single Mn adatom at a square-microfacet (A-type) step on the Pd(111) surface by transition-state theory on r2SCAN+rVV10 with PBEsol's prefactor (remark: this method missed its lab check on barriers; the slab's magnetism may be an artefact) => rate constant k(25 °C) per path for descent of the step by hopping 430 s⁻¹, rate constant k(100 °C) per path for descent of the step by hopping 39000 s⁻¹, rate constant k(250 °C) per path for descent of the step by hopping 6.5e+06 s⁻¹, rate constant k(400 °C) per path for descent of the step by hopping 1.1e+08 s⁻¹
non-crystalline In–Ga–Zn oxide with [In]:[Ga]:[Zn] = 2:1:3, O atom (bonded to 1 In, 1 Ga and 2 Zn; 3.55 Å from the defect) at an O vacancy (charge 0; the missing O was bonded to 1 In and 3 Zn; nearest metals In at 1.4 Å, Zn at 1.9 Å, Zn at 2.0 Å, Zn at 2.2 Å and Zn at 3.2 Å) by LAK on r2SCAN geometries (remark: such values missed their lab check; a learned potential made the glass) => C_Q (e²qQ/h) of ¹⁷O 4.31 MHz
reaction Zr(MeCp)* → Zr(cyclo[C(CH2)CHCHCHCH])* + H* on Al-terminated D023-ZrAl3(110) by harmonic transition-state theory on rev-vdW-DF2 (remark: this method missed its lab check on barriers; the barrier may be too low, as DFT didn't follow the whole path) => log₁₀ of the forward rate constant kf (s⁻¹) at 200 °C 3.8, log₁₀ of the forward rate constant kf (s⁻¹) at 300 °C 5.2, log₁₀ of the forward rate constant kf (s⁻¹) at 400 °C 6.3, common logarithm of the rate constant of the back reaction in s⁻¹ per site, at 300 °C and unit coverages 7.3
glassy InGaZnO₄, O atom (bonded to 1 In, 2 Ga and 1 Zn; 2.40 Å from the defect) at an O vacancy holding one H (charge -1; as H on metal; the missing O was bonded to 2 Ga and 1 Zn; nearest metals Ga at 1.4 Å, Zn at 1.9 Å, Ga at 2.3 Å, Ga at 3.0 Å and Zn at 3.4 Å) by LAK on r2SCAN geometries (remark: such values missed their lab check; a learned potential made the glass; it may ionize in a larger cell; metals trap two of the electrons, and in HSE06 such forms are almost never as stable as charge +1; the sign means little, as η is near 1) => C_Q (e²qQ/h) of ¹⁷O 2.53 MHz
amorphous In-Ga-Zn oxide (In:Ga:Zn = 4:1:1), O atom (of a hydroxyl; neighbours Ga at 2.21 Å (which has 5 O), In at 2.22 Å (5 O), In at 2.32 Å (5 O); H at 0.979 Å; 0.98 Å from the defect) at an O vacancy holding two H (charge +2; as one H on metal and a hydroxyl; the missing O was bonded to 3 In; nearest metals In at 2.1 Å, In at 2.1 Å, In at 2.2 Å, In at 3.0 Å and In at 3.5 Å) by LAK on r2SCAN geometries (remark: such values missed their lab check; a learned potential made the glass; the structure isn't a minimum in HSE06) => C_Q (e²qQ/h) of ¹⁷O -5.68 MHz, EFG asymmetry parameter η 0.53
step NH₃* + O* → NH₂* + OH* on NiAl(100) with Al termination by harmonic transition-state theory on optB88-vdW//rev-vdW-DF2 (remark: the same calculation in rev-vdW-DF2 missed its lab check on barriers) => common logarithm of the rate constant of the back reaction in s⁻¹ per site, at 300 °C and unit coverages 8.8
α-cristobalite SiO₂(101) with 4.9 Q³ silanols/nm², C atom (in a molecule with no bond to the surface; bonded to H, 2 C and Ir; one of 8 alike) of intact adsorbed (1,3-cyclohexadiene)(methylcyclopentadienyl)iridium, coverage 0.61 per nm² by r2SCAN on r2SCAN+rVV10 geometries => ground-state Bader charge of C -0.11 e, q_Bader(C) with the core hole (hole charge included) -1.23 e, screening electrons gained by the adsorbate with the core hole (Bader count, which overstates charge transfer) 0.06, range (max − min) of C 1s shifts over like atoms in the initial-state approximation 0.56 eV
MgO, defect pair of N on the O site and N on the O site, charge +2, spin 1, about D2h symmetry, nucleus: O with 6 Mg at 1.91 to 2.17 Å, 3.17 Å from the atom with the most spin, mean of 4 alike by HSE06 => isotropic ¹⁷O HFCC -1.23 MHz, ¹⁷O dipolar hyperfine coupling T (A∥ = a_iso + 2T) -0.80 MHz, electric quadrupole interaction constant eQV_zz/h of O-17 -0.61 MHz, EFG asymmetry parameter η 0.55, Voronoi spin population of the atom 0.008 electrons, integrated p spin density inside the atomic PAW sphere 0.006 electrons
zinc blende GaN with Mg on 4.17% of the cation sites and Sn on 4.17% of the cation sites, stress-free, one quasi-random Ga44Mg2Sn2N48 cell by r2SCAN+rVV10 (remark: not checked against measurements) => energy difference from the wurtzite phase, E − E_wurtzite 23.3 meV per formula unit
Hf₂Si₂O₅N₂ with an amorphous structure, reaction Si-O + HCl → Si-Cl + H-O of one molecule with one Si-O bond, at one 1.6 Å bond picked for a low transition state and for a low product, with the attacked Si bonded to 3 O and 1 N, and the leaving O to 1 Si and 1 Hf at an angle of 137° to the bond by PBE0-D3(BJ) on r2SCAN+rVV10 geometries (remark: a learned potential made the glass; the attacked bond doesn't fully break) => computed supercell band gap at Γ in the product state 4.95 eV
ScAl (Pm3̄m), vacancy-assisted In migration, starting from In on Sc's site and a vacancy of Sc, whose lowest pair has In moved to Al's site, rich limits set by the pure elements or spontaneous vacancies, ignoring other compounds by PBEsol on r2SCAN geometries (remark: the same calculation in r2SCAN missed its lab check; the whole cell distorts, so it may depend on the cell's size; an upper bound; diffusion in real samples may be far faster) => diffusion activation energy at the equilibrium vacancy concentration under Sc-rich conditions 2.71 eV, diffusion activation energy at the equilibrium vacancy concentration under Al-rich conditions 1.77 eV
hafnon (HfSiO₄), vanadium on the Hf site, net spin 2 μB at charge -1 and 3 μB at charge -2 by DD-r2SCAN + one-dimensional multiphonon theory with HSE06 coupling (remark: from an extrapolated curve; the repulsion is overstated; such values missed their lab check badly, and real capture can be far faster) => electron capture cross section by direct multiphonon emission at 300 K for the defect in charge state -1 2.8e-24 cm²
non-crystalline In–Ga–Zn oxide with [In]:[Ga]:[Zn] = 2:1:1, O atom (neighbours In at 2.08 Å (which has 5 O), In at 2.10 Å (4 O), In at 2.27 Å (4 O), In at 2.30 Å (5 O); 2.69 Å from the defect) at an O vacancy (charge 0; the missing O was bonded to 3 In and 1 Zn; nearest metals Zn at 1.5 Å, In at 2.1 Å, In at 2.1 Å, In at 2.6 Å and In at 3.5 Å), 1 eV broadening, energy scale calibrated to ZnO's measured peak by LAK with a full core hole on r2SCAN geometries (remark: such values missed their lab check; a learned potential made the glass; it may ionize in a larger cell) => O K-edge absorption onset at a cross section of 0.25 Mb 531.39 eV, spectral centroid Ec of the oxygen K-edge absorption in the range 528 to 548 eV 538.34 eV, O K-edge XAS peak position (1st of 5 peaks) 532.6 eV, photon energy of O K-edge absorption peak 2 of 5 537.8 eV, O K-edge photoabsorption peak location (no. 3 of 5) 541.4 eV, O K-edge XANES peak energy (peak 4 of 5) 543.6 eV
monoclinic HfO₂ (P2₁/c), defect pair of Lu on the Hf site and Nb on the Hf site, charge -1, spin 1/2, about C1 symmetry, nucleus: Hf with 7 O at 2.06 to 2.25 Å, 3.44 Å from the atom with the most spin by DD-PBE0 on HSE06 geometries => Voronoi spin population of the atom 0.004 electrons
(Ge)(O)(Si)Si dangling-bond center, with the DB on the central Si, near the SiO₂/Si₀.₅Ge₀.₅(001) interface (Si₀.₅Ge₀.₅ coherently strained to Si), 0.7 Å into the Si0.5Ge0.5 from interface 2, total charge 0, reaction: Si-H + H′2 → Si-H′ + HH′ by r2SCAN+rVV10 (remark: one path at one site in one model; the reactants have a lower arrangement; the same calculation in HSE06 missed its lab check) => ΔE‡ (forward) 1.58 eV
porous OSG (SiCOH) network of composition Si₂₇C₁₈O₄₅H₅₄ with three Si atoms for every two methyl groups, reaction Si-O + CH3OH → Si-OCH3 + H-O of one molecule with one Si-O bond, at one 1.61 Å bond picked as typical, with the attacked Si bonded to 4 O, and the leaving O to 2 Si at an angle of 143° to the bond by r2SCAN+rVV10 (remark: this method missed its lab check on reaction energies; the glass is a bond-switching model) => net reaction energy E_rxn (reference: molecule in vacuum and empty glass matrix, negative values favorable) 0.07 eV
bilayer of H-WSTe (S-W-Te from the bottom) on H-WSTe (Te-W-S from the bottom) sliding from AbA BaB to AbA CbC stacking, sites lettered from the bottom, anions in capitals by rev-vdW-DF2 (remark: not checked against measurements) => fixed lattice constant (a = a_monolayer) 3.346 Å
amorphous In-Zn mixed oxide with a molar In-to-Zn ratio of 1:2, Zn atom (bonded to 5 O; 2.45 Å from the defect) at interstitial H (charge +1; as a hydroxyl; nearest metals Zn at 2.4 Å, Zn at 2.5 Å, Zn at 2.6 Å, In at 2.7 Å and Zn at 3.0 Å) by HSE06 on r2SCAN geometries (remark: such values missed their lab check; a learned potential made the glass) => ⁶⁷Zn quadrupolar coupling constant C_Q 16.8 MHz
bare θ-TaN(0001), ending in Ta, ordered monolayer of the amine C12H27N (R-NH2 → RNH2*, R = dodecyl), 4.48 molecules per nm², 1 per cell by rev-vdW-DF2 (remark: not checked against measurements) => bare-substrate work function 5.32 eV
[Hf(H₃SiO₄)(OH)₂(H₂O)₃]⁺ in aqueous solution, distorted octahedral, singlet, ligand bound by 1 O, protonated at O ×3; ligand, in any protonation state: silicate by ωB97M-V/SMD//B3LYP-D4 with no outer waters => IAO partial charge of Hf 1.76 e, total IAO charge on coordinated H₃SiO₄ -0.46 e, IAO group charge averaged over the hydroxide ligands -0.43 e, average intrinsic atomic orbital (IAO) charge per coordinated water molecule 0.19 e, IAO charge on the most positive H 0.449 e
amorphous In-Ga mixed oxide with a molar In-to-Ga ratio of 3:1, defect-free, quenched sample 8 by r2SCAN ΔSCF (remark: such values missed their lab check; a learned potential made the glass) => change in the mean O 1s − In 3d binding energy difference relative to crystalline In₂O₃ -0.04 eV, shift of the average ΔBE (O 1s − Ga 2p) from its value in crystalline β-Ga₂O₃ -0.48 eV
zinc-blende SiC, defect pair of B on the Si site and a C antisite on the Si site, 3C polytype, charge 0, Cs symmetry, local vibrational mode: the 5th highest of 6, in a phonon gap by r2SCAN => mode KE fraction on C at 1.68 Å from the defect C (maximum over 2 such atoms) 0.36, fraction of the mode's kinetic energy on a C atom 1.68 Å from the defect C (smaller fraction of 2 such atoms) 0.18, fractional contribution of the defect's carbon atom to the kinetic energy of the mode 0.14, squared amplitude of the normalised mass-weighted eigenvector on a C atom 1.65 Å from the defect B, larger of 2 such values 0.04, fraction of the mode's kinetic energy on a C atom 1.65 Å from the defect's B atom (smaller fraction of 2 such atoms) 0.03, squared amplitude of the mode's normalized mass-weighted eigenvector on one C atom 1.69 Å from the defect's C 0.02
CoAl (Pm-3m), in compression along [111], other stresses relaxed by r2SCAN (remark: past the first instability in r2SCAN) => ΔV/V0 at a compressive strain of 18% -12.3 %, ΔV/V0 at a compressive strain of 20% -13.6 %, ΔV/V0 at a compressive strain of 22% -15.0 %, ΔV/V0 at a compressive strain of 24% -16.2 %, ΔV/V0 at a compressive strain of 26% -17.2 %, ΔV/V0 at a compressive strain of 28% -18.3 %
polar orthorhombic ZrO₂ with Ti substituting for 12.5% of the cations, clamped to the polar phase's (001) plane at -2% biaxial strain, in its own lowest orientation, one quasi-random Zr28Ti4O64 cell by HSE06 on r2SCAN+rVV10 geometries (remark: not checked against measurements) => offset of the highest occupied level from that of the polar Pca2_1 film, aligned at the anions -0.05 eV, conduction-band-minimum shift from the polar Pca21 film's value, anion-aligned -0.05 eV
β-Ga₂O₃, Br on the O site, threefold (two octahedral Ga neighbors) O site, charge +1, no free-carrier scattering, 1e20 defects/cm³ by HSE06 (partly with r2SCAN force constants) + T-matrix and Boltzmann transport (remark: the same calculation in r2SCAN missed its lab check on dopants that give free carriers; the longest shear waves are probably too slow) => average inverse relaxation time for phonon-defect scattering at 1 THz (mass term only) 0.069 ns⁻¹
MoOCl₃* → MoOCl₂* + Cl* on Mo(110) already carrying 3.6 × 10¹⁴ C₂H₅/cm², 1.12 nm² cell by optB88-vdW//rev-vdW-DF2 (remark: the same calculation in rev-vdW-DF2 missed its lab check on clean surfaces' barriers; it may split as it lands; the layer rearranges into a higher form than its reference, and a lower one may exist; further bonds break past the saddle) => activation energy from the adsorbed reactant 0.14 eV
SnF₄ bulk phase (I4/mmm), etch reaction SnF4(s) + 3 H(Me2amd)(g) → SnF(Me2amd)3(g) + 3 HF(g) (Me2amd = N,N'-dimethylacetamidinate) by ωB97M-V//r2SCAN+rVV10 (remark: only r2SCAN+rVV10 has a lab check's verdict) => overall ΔE per removed atom 1.89 eV
Br/Si(111), coverage 2.6 Br nm⁻², adsorbed on the clean 2×2 adatom/rest-atom reconstruction, removal of one surface atom as SiBr(g), 1.53 nm² cell by rev-vdW-DF2//r2SCAN+rVV10 (remark: not checked against measurements; an upper bound) => minimum removal energy over the sites sampled, any ligands coming from the surface 4.37 eV
m-Hf₀.₅Zr₀.₅O₂ (space group P21/c) with substitutional Ga at 3.12% of cation sites and F at 1.56% of anion sites, stress-free, one quasi-random Zr16Hf15GaO63F cell by HSE06 => mean static dielectric constant at fixed strain 17.9, lowest principal low-frequency permittivity at constant strain, electronic plus ionic 15.2, ε2^S (static, ε1^S ≤ ε2^S ≤ ε3^S, principal values) 18.6, ε_max^S (static, largest principal value) 20.0
the aqueous cleavage of the Si-C bond of SiF3-CH2F (a cluster model of a low-k film, as made or after a plasma) by water, 3 further explicit waters, in pure water, an alternative to the lowest path found, associative path by r2SCAN-D4/SMD//B3LYP-D4 (remark: this method missed its lab check; rough, as a constrained structure stands in for a saddle) => overall free-energy barrier ΔG‡ (25 °C, largest climb from the reactants or any earlier minimum) 117.5 kJ/mol
reaction SiHCl₃* → SiCl₃* + H* on Si-terminated TaSi₂(101̄2) precovered with 7.9 CH₃O per nm², 1.53 nm² cell by rev-vdW-DF2 (remark: the layer has a lower arrangement that the search missed; the surface itself rearranges; counts from the reactant's rearranged layer; the search may have missed a lower arrangement of the layer; may include a further rebuilding of the surface; the barrier may be too low, as DFT didn't follow the whole path) => length of the breaking Si-H bond in the transition state 1.95 Å, rigid-slab imaginary frequency at the first-order saddle point, given as a positive number 724 1/cm, Bader charge on the adsorbate in the transition state (net) -0.58 e, ZPVE correction to the forward barrier height -0.15 eV
amorphous In-Ga-Zn oxide (In:Ga:Zn = 1:1:2), Zn atom (bonded to 4 O; 3.42 Å from the defect) at interstitial H (charge -1; as H on metal; nearest metals Zn at 1.7 Å, Ga at 1.7 Å, Zn at 2.6 Å, Ga at 3.2 Å and In at 3.3 Å) by LAK on r2SCAN geometries (remark: such values missed their lab check; a learned potential made the glass; usually not the lowest form at this charge; includes a lasting rearrangement of the glass) => ⁶⁷Zn quadrupolar coupling constant C_Q -18.5 MHz